Calculated properties

With rev-vdW-DF2, we obtain for NH2 adsorbed on Ru(0001) precovered with 2.9 tmm per nm² (1.02 nm² cell, tmm: trimethylenemethane) a shortest bond from adsorbate N to surface Ru of 2.12 Å and a N-H bond length within the adsorbate of 1.03 Å.